Q: What does DD-PBE0 on HSE06 geometries give for a defect pair of a Fe substitutional on Ga and a Li substitutional on Ga (Fe$_{\mathrm{Ga}}$–Li$_{\mathrm{Ga}}$) in beta-Ga$_{2}$O$_{3}$ (charge -1, spin 2, on the Ga site with 4 O at a mean 1.84 Å and the Ga site with 6 O at a mean 2.00 Å, about C1 symmetry)?
A: The total net spin on iron atoms is 3.58 electrons, the total net spin on gallium atoms is 0.03 electrons, the total net spin on lithium atoms is 0.00 electrons and the total net spin on oxygen atoms is 0.38 electrons.

Q: What does r2SCAN on HSE06 geometries give for a Fe substitutional on Zr (Fe$_{\mathrm{Zr}}$) in monoclinic ZrO$_{2}$ (charge -2, spin 2, about C1 symmetry)?
A: The total net spin on iron atoms is 3.70 electrons, the total net spin on oxygen atoms is 0.28 electrons and the total net spin on zirconium atoms is 0.02 electrons.